[r2SCAN ΔSCF on r2SCAN+rVV10 geometries] bare (010) face of beta-Ga2O3, Br atom (bonded to 2 Ga of the surface) of reacted HBr (split into Br (on Ga) and H (on O)), at a coverage of 0.73/nm² (remark: not checked against measurements; the surface is metastable, as it has a lower form; other products may be lower): core-level Br 3d5/2 binding-energy shift (relative to Br bonded to H in gaseous HBr) = -1.62 eV, initial-state part of the Br 3d5/2 shift (relative to Br bonded to H in gaseous HBr) = 0.77 eV, final-state (screening) part of the Br 3d5/2 shift (relative to Br bonded to H in gaseous HBr) = -2.39 eV
[r2SCAN+rVV10//rev-vdW-DF2] surface reaction Al(CH3)2BrCl* → Al(CH3)BrCl* + CH3* over Al-terminated D0_23-ZrAl3(110) (remark: the same calculation in rev-vdW-DF2 missed its lab check): activation barrier from the adsorbed reactant = 1.17 eV
[HSE06 on r2SCAN geometries] a-In–Ga–Zn–O with cation ratio In:Ga:Zn = 3:2:1, O atom (bonded to 1 In, 1 Ga and 1 Zn; 3.52 Å from the defect) at an O vacancy (charge +2; the missing O was bonded to 1 In, 2 Ga and 1 Zn; nearest metals In at 2.3 Å, Zn at 2.4 Å, Ga at 2.6 Å, Ga at 2.7 Å and Ga at 3.1 Å) (remark: such values missed their lab check; a learned potential made the glass): quadrupole coupling C_Q of ¹⁷O = 5.81 MHz
[RPBE on r2SCAN geometries] Ni2Si in Pnma, no. 62, copper replacing nickel, lowest-energy inequivalent site, rich limits bounded by the elemental phases or spontaneous vacancy formation, competing compounds not considered (remark: not checked against measurements): solution energy (Ni-rich, Cu from bulk Cu) = 0.79 eV, solution energy (Si-rich, Cu from bulk Cu) = 0.02 eV
[hybrid DFT (HSE06)] O vacancy with added H and F near the interface of GeO2 on Ge(001), 0.4 Å deep in a-GeO2, measured from interface 1 (remark: one site in one model; this method missed its lab check): isotropic Ge-73 hyperfine coupling of the atom with the most spin (charge state +1) = -221.6 MHz
[r2SCAN+rVV10] H2O2 on GaN(0001) terminated by a 3:1 mix of NH2 and NH3 on the top Ga atoms, non-dissociative adsorption, θ = 0.95 nm⁻² (remark: not checked against measurements; the slab has an unscreened polarization field): adsorption energy (negative if bound) = -0.52 eV
[optB88-vdW on rev-vdW-DF2 geometries] pristine α-Al2O3(1-102), ordered monolayer of the carboxylic acid C7H6O2 (R-COOH → RCOO* + H*, R = phenyl, H* on a surface anion), Γ = 2.74 molecules nm⁻², 2/cell (remark: this kind of calculation missed its lab check; such changes were mostly too negative): change in work function on coating (the step in the vacuum level, with no band bending) = -1.11 eV
[HSE06 ΔSCF on r2SCAN+rVV10 geometries] In0.5Ga0.5As(110) (clean surface), S atom (bonded to 2 H, and to Ga of the surface) of intact adsorbed H2S, at a coverage of 0.69/nm² (remark: not checked against measurements; the alloy is an ordered stand-in): core-level S 2p3/2 binding-energy shift (relative to S bonded to 2 H in gaseous H2S) = -1.75 eV
[PBEsol ΔSCF on r2SCAN+rVV10 geometries] bare Mo(110), surface Mo atom (bonded to 10 Mo, and to O of the adsorbate; level with the adsorbate-free surface's top heavy atom) beside intact adsorbed 2,2,6,6-tetramethyl-3,5-heptanedione (enol), coverage 0.65 per nm² (remark: its lab check passed, but had no case like this): core-level Mo 3d5/2 binding energy (from the Fermi level, calibrated to one measured line) = 227.77 eV, core-level Mo 3d5/2 binding-energy shift (relative to the substrate's own line) = -0.12 eV
[transition-state theory with Eckart tunneling on ωB97M-V//ωB97X-D3(BJ)] gas-phase proton-transfer reaction Hf(CH3O)4 + PH3 → Hf(CH3O)3(PH2) + CH3OH (remark: this method missed its lab check on rates): log10 of the reaction probability per collision (100 °C, high-pressure limit) = -18.8, log10 of the reaction probability per collision (200 °C, high-pressure limit) = -15.6, log10 of the reaction probability per collision (300 °C, high-pressure limit) = -13.4, log10 of the reaction probability per collision (400 °C, high-pressure limit) = -11.8
[r2SCAN on HSE06 geometries] zinc-blende SiGe in F-43m, Ni on Si's site, an ordered alloy, charge -1, spin 1/2, about Cs symmetry, nucleus: Ge with 1 Ni at 2.35 Å and 3 Si at 2.39 to 2.44 Å, 2.35 Å from the atom with the most spin, mean of 2 alike (remark: not the lowest state that a search found; not HSE06's ground state): net spin on the atom (in its Voronoi cell) = 0.081 electrons
[rev-vdW-DF2] Ge(100)-(2×1), with one H on each dimer atom, band of the N-C stretch of CH2 bonded to C and N (mixed with the N-C stretch of CH3 bonded to N; the higher in wavenumber of 2 such; one mode per cell) at the reacting site after the step Ge-H* + Hf(NEtMe)4 → Ge-NEtMe* + HfH(NEtMe)3, 1.3 nm² cell (remark: the product may have lower forms): mean length of the stretching bonds = 1.464 Å
[rev-vdW-DF2] reaction Rh(Me-amd)(CO)2* → Rh(Me-amd)(CO)* + CO* on Rh(111) precovered with 10.2 Si per nm², 1.57 nm² cell, Me-amd: N,N'-dimethylacetamidinate (remark: this method missed its lab check on clean surfaces' barriers; the surface itself rearranges; the barrier may be too high, as the path starts above the reactants' lowest state): activation barrier from the adsorbed reactant = 0.95 eV
[HSE06 on r2SCAN geometries] amorphous In-Ga oxide (In:Ga = 1:5), Ga atom (bonded to 4 O; 3.67 Å from the defect) at an O vacancy with one H 3.0 Å away (charge -1; as H on metal; the missing O was bonded to 3 Ga; the metals nearest to the vacant site are Ga at 1.4 Å, Ga at 1.7 Å, Ga at 2.2 Å, Ga at 3.5 Å and Ga at 3.5 Å) (remark: such values missed their lab check; a learned potential made the glass; metals trap two of the electrons, and in HSE06 such forms are almost never as stable as charge +1; includes a lasting rearrangement of the glass): quadrupole coupling C_Q of ⁷¹Ga = -12.9 MHz
[r2SCAN ΔSCF on r2SCAN+rVV10 geometries] hydroxylated monoclinic HfO2(-111), with 2.3 terminal OH, 2.3 bridging OH and 2.3 H2O per nm², surface Hf atom (bonded to 6 O, and to 2 F of the adsorbate; 1.6 Å below the adsorbate-free surface's top heavy atom) beside reacted F2 (split into 2 × F (on Hf)), coverage 0.76 per nm² (remark: its lab check passed, but had no case like this; other products may be lower; less sure for a transition metal in a compound): core-level Hf 4f7/2 binding-energy shift (relative to the substrate's own line) = 0.28 eV, initial-state part of the Hf 4f7/2 shift (relative to the substrate's own line) = -0.03 eV, final-state (screening) part of the Hf 4f7/2 shift (relative to the substrate's own line) = 0.31 eV
[optB86b-vdW] a bilayer of WSSe (Se-W-S from the bottom) on WSSe (S-W-Se from the bottom) in AbA BcB stacking, at +2% biaxial strain, sites lettered from the bottom, anions in capitals (remark: not checked against measurements; sensitive to the choice of valence shells): interlayer spacing between the facing atomic planes = 3.218 Å